When the surface reaction SiH2Cl2* → SiHCl2* + H* on nickel-terminated δ-Ni2Si(100) (axes b < a < c) precovered with 5.7 chlorine atoms/nm² (slab area 1.05 × 10⁻¹⁴ cm² per cell) is calculated with harmonic transition-state theory on RPBE//rev-vdW-DF2, the log10 of the reactive sticking probability at 300 °C, assuming no blocking by the layer is -6.2.
When a W atom (in Cl3W; bonded to 3 Cl, and to 4 Ta of the surface) of the adsorbed product of the step WCl4* → WCl3* + Cl* (earlier: WCl5 dissociates at its bond to Cl) on bare Ta(110) (coverage 0.81 per nm²) is calculated with r2SCAN ΔSCF on r2SCAN+rVV10 geometries (remark: not checked against measurements; the product may have lower forms; less sure for a transition metal in a compound), the work-function-corrected W 4f7/2 binding energy shift vs. W with 6 bonded F neighbours in WF6 vapour (Φ of the adsorbate-free surface added) is -10.19 eV, the initial-state W 4f7/2 binding energy shift (vs. W bound to 6 F in gaseous WF6, work function of the adsorbate-free surface added) is -5.83 eV and the final-state (FS) term of the W 4f7/2 CLS (ref. W bound to 6 F in WF6 gas, adsorbate-free surface WF added) is -4.36 eV.
We ran PBEsol on the band of the Si-Si stretch of SiH3 bonded to Si (mixed with the motion of the slab's own bonds; one mode per cell) at the reacting site after the step SiH3CH3(g) → SiH3* + CH3* (at the two atoms of one dimer (bare Si and bare Si)) on Si (001) (2×1 phase, H-capped elsewhere) (computational cell 2.4 nm² in area) (remark: the product may have lower forms) and found that its average length of the stretching bonds is 2.337 Å.
We ran LAK ΔSCF on r2SCAN geometries on an O atom (neighbours Zn at 1.95 Å (which has 4 O), Zn at 1.99 Å (4 O), Zn at 2.05 Å (4 O), Ga at 2.14 Å (4 O); 2.55 Å from the defect) at an O vacancy holding one H (charge +1; as H on metal; the missing O was bonded to 2 In, 1 Ga and 1 Zn; nearest metals Ga at 1.7 Å, In at 2.2 Å, In at 2.5 Å, Zn at 2.5 Å and Ga at 3.2 Å) in amorphous oxide with a metal composition of In:Ga:Zn = 2:1:3 (remark: not checked against measurements; a learned potential made the glass; without the cell's charged background, about 0.2 eV higher per unit of positive charge) and found that its XPS chemical shift ΔE_b of the O 1s level relative to its mean in the defect-free film is 0.08 eV.
When a short-circuited TaC(111)/Al0.75Y0.25N(0001)/TaC(111) capacitor with a wurtzite film and C-terminated electrodes (idealized single-domain stack with sharp interfaces, film of 8 cation planes with minority cations ordered in zigzag chains, its in-plane lattice imposed on TaC (NaCl prototype)) is calculated with r2SCAN+rVV10 (remark: not checked against measurements), the mean cation–anion relative polar displacement along the plane normal in the bulk is 0.57 Å.
When Zn_5 cluster on low-cristobalite SiO2(101) with 4.9 single silanol groups per square nanometre (lowest-energy geometry found, no chemical reaction with the support) is calculated with rev-vdW-DF2 (remark: the same calculation in r2SCAN+rVV10 missed its lab check; a larger cell may hold a lower, longer shape), the island binding energy per atom with respect to well-separated adatoms (> 0 if bound) is 0.12 eV, the binding energy of one atom to the rest of the adsorbed cluster, relative to an isolated adatom (positive if bound) is 0.09 eV, the formation energy per atom relative to the bulk metal is 0.86 eV, the energy released per atom on forming the adsorbed cluster from free gas-phase atoms (positive if exothermic) is 0.24 eV and the fragmentation energy into adsorbed clusters of 3 and 2 atoms is 0.41 eV.
When a surface O atom (bonded to 5 Mg, and to B of the adsorbate; 0.3 Å above the adsorbate-free surface's top heavy atom) beside reacted B2H6 (rearranged) on bare (100) face of MgO (θ = 0.71 nm⁻²) is calculated with r2SCAN ΔSCF on r2SCAN+rVV10 geometries (remark: its lab check passed, but had no case like this; other products may be lower), the binding energy E_b of the oxygen 1s level with respect to the vacuum level of the surface without adsorbates (calibrated to one measured line) is 535.68 eV, the O 1s relative binding energy (substrate line set to zero) is 1.81 eV, the initial-state O 1s chemical shift referenced to the substrate signal is 1.63 eV and the ΔBE_final(O 1s) vs. substrate peak is 0.18 eV.
We ran rev-vdW-DF2 on the reaction Mo(PhEt)2* + O* → Mo(cyclo[C(CHCH3)CHCHCHCHCH])(PhEt)* + OH* on Mo(111) (PhEt: ethylbenzene) (remark: this method missed its lab check; an adsorbate's ring lies on the surface, and has nearly left its metal) and found that its transition-state energy relative to the separately adsorbed reactants is 0.71 eV.
When the reaction CHNH2* → CNH2* + H* on Mo/Si-terminated tetragonal MoSi2(110) is calculated with RPBE//rev-vdW-DF2 (remark: not checked against measurements), the ΔE of reaction with adsorbates at infinite separation is -0.13 eV.
When a C_i center in C-type scandium oxide is calculated with DD-RSH-CAM (remark: this charge state isn't settled), the distance between C and its nearest neighbor O in the -1 charge state is 1.33 Å and the distance between C and its nearest neighbor O in the -2 charge state is 1.41 Å.
When a B_Ge center in alpha-quartz germanium dioxide (P3121) (charge -1, C2 symmetry, local vibrational mode: the 4th highest of 4, mostly of atoms other than the defect's B, in a phonon gap) is calculated with r2SCAN (remark: its lab check passed, but had no case like this), the harmonic vibrational frequency is 428 cm-1 and the harmonic vibrational frequency with the defect's ¹¹B replaced by ¹⁰B is 429 cm-1.
We ran rev-vdW-DF2//r2SCAN+rVV10 on the reaction Hf(acac)2* + 2 F* → Hf vacancy + HfF2(acac)2(g) at a top Hf atom (originally bonded to 6 F; already out on the surface, 6.3 Å from its lattice site) on fluorinated monoclinic HfO2(-111), with 18.3 F per nm² (in a rebuilt form of the surface, 1.31 nm² cell) (remark: not checked against measurements; the surface has many rebuilt forms, and lower ones may exist; the surface is metastable, as it has a lower form) and found that its desorption energy (E_des) of the etch product is 3.01 eV.
When an In atom (bonded to 5 O and 1 H; to 5 O without the defect; 1.88 Å from the defect) at an O vacancy holding two H (charge 0; as two H on metals; the missing O was bonded to 1 In and 2 Ga; nearest metals Ga at 2.0 Å, Ga at 2.1 Å, In at 2.4 Å, In at 2.9 Å and Ga at 3.6 Å) in amorphous In-Ga mixed oxide with a molar In-to-Ga ratio of 2:1 is calculated with r2SCAN (remark: not checked against measurements; a learned potential made the glass; with the core hole its sign may differ), the In 1s binding energy shift in the initial-state approximation, relative to the In mean in the pristine film is 0.32 eV and the initial-state contribution to the In 1s binding energy shift, referenced to the same atom with no defect present is -0.12 eV.
We ran r2SCAN on the Si-N pair (Si on Ru's site and interstitial N) in Ru (P63/mmc) (96-site supercell, 4.50 Å apart, sharing 1 host neighbour, N beside 6 Ru) (remark: not checked against measurements; the interaction reaches far, so further shells and periodic images may matter) and found that its pair binding energy (positive when binding is favorable) is 0.108 eV.
When the Si_Ga–O_P complex in zinc blende gallium phosphide (F-43m) (charge +1, spin 1/2, about Cs symmetry, nucleus: Ga with 4 P at 2.36 to 2.39 Å, 3.82 Å from the atom with the most spin, mean of 2 alike) is calculated with r2SCAN on HSE06 geometries (remark: this charge is never the stable one; the isotropic part lacks core polarization; in a test radical the isotropic part was over 25% off the all-electron value), the isotropic hyperfine parameter a(⁶⁹Ga) is 54.4 MHz and the dipolar hyperfine coupling T(⁶⁹Ga) (A∥ = A_iso + 2T) is 2.21 MHz.
We ran HSE06 on Rh on Mg's site in rutile MgF2 (P42/mnm) (remark: a further charge may be stable) and found that its lower end of the stable charge-state range is -1 e.